| Crystal | Space group | System | Theory | Remark | Result |
|---|---|---|---|---|---|
| hexagonal La1 Si3 Ta1 | P6_3/mmc | (10-12) slab | r²SCAN | - | E_vac − EF 4.00 eV |
| monoclinic O5 Ti3 | C2/m | - | r2SCAN+rVV10 | the magnetic order is undecided | magnetic moment per atom 0.00 μB/atom |
| tetragonal Cu5 Ga2 Pd1 | P-4m2 | - | r²SCAN | - | bulk modulus K 154 GPa |
| orthorhombic Ba1 Mg1 O2 | Cmcm | - | r²SCAN | - | calculated electronic band gap 3.74 eV |